Computed values

r2SCAN meta-GGA run on hafnium tantalum niobium silicide Hf2TaNbSi2 (Immm) finished: mean density of states in a window of roughly ±0.4 eV centred on E_F = 0.450 states/eV per atom, highest Gamma-point phonon wavenumber of the calculated cell = 371.6 cm-1
HSE06 hybrid DFT run on Ta-Ti-Co-Al compound TaTiCo4Al4 (Cmmm) finished: mean density of states in a window of roughly ±0.4 eV centred on E_F = 0.342 states/eV per atom, degree of spin polarisation around E_F = -13.97 %, maximum local spin moment = 1.850 μB, energy of mixing ΔE_mix (reference states: TiCo2Al2 and TaCo2Al2, both in space group I4/mmm) = -4.986 meV per atom
rMS-RPBEl run on Ta-V-Ir-Al compound TaVIr6Al4 (I4/mmm), +2.4% uniaxial strain along [001], other dimensions held finished: mean density of states in a window of roughly ±0.4 eV centred on E_F = 0.379 states/eV per atom, strain energy = 8.868 meV per atom, uniaxial stress (tension positive) = 8.486 GPa
SCAN+rVV10 run on Hf2 Nb2 Si4 Ta1 Ti1 (P2/m) finished: mean density of states in a window of roughly ±0.4 eV centred on E_F = 0.368 states/eV per atom, energy of mixing ΔE_mix (reference states: TaTiNb4Si4 and TaTiHf4Si4, both in space group P4/m) = -7.230 meV per atom
r2SCAN meta-GGA run on Al2 O3 S5 W2 (P1) finished: mean density of states in a window of roughly ±0.4 eV centred on E_F = 0.267 states/eV per atom, Hill shear modulus = 46.75 GPa, E_VRH = 121.5 GPa, highest Gamma-point phonon wavenumber of the calculated cell = 849.3 cm-1, energy of mixing ΔE_mix (reference states: WAlO4 and WAlS4, both in space group P21/c) = 83.83 meV per atom, Poisson's ratio (Hill) = 0.300
GGA-PBEsol run on ytterbium silver platinum antimonide Yb2AgPtSb2 (P-4m2) (remark: doubtful) finished: mean density of states in a window of roughly ±0.4 eV centred on E_F = 5.448 states/eV per atom
HISS run on La-Pr-Pt compound LaPrPt10 (Immm) finished: mean density of states in a window of roughly ±0.4 eV centred on E_F = 0.495 states/eV per atom, degree of spin polarisation around E_F = -0.77 %, maximum local spin moment = 2.010 μB
HISS run on zirconium titanium boride ZrTiB4 (P6/mmm), 2 + 2 superlattice finished: mean density of states in a window of roughly ±0.4 eV centred on E_F = 0.094 states/eV per atom